Within RPBE ΔSCF on r2SCAN+rVV10 geometries, a surface Cu atom (bonded to 11 Cu, and to Mo of the adsorbate; 1.1 Å below the adsorbate-free surface's top heavy atom) beside the adsorbed product of the step MoO2Cl2 → MoO2Cl* + Cl* on Cu(110) (clean surface) (coverage 0.93 per nm²) (remark: its lab check passed, but had no case like this; not fully relaxed in its magnetic state; the product may have lower forms) is found to have a Cu 2p3/2 core-level binding energy (CLBE, Fermi-level reference, aligned to one measured peak) of 932.76 eV and a Cu 2p3/2 binding energy shift relative to the substrate peak of -0.05 eV.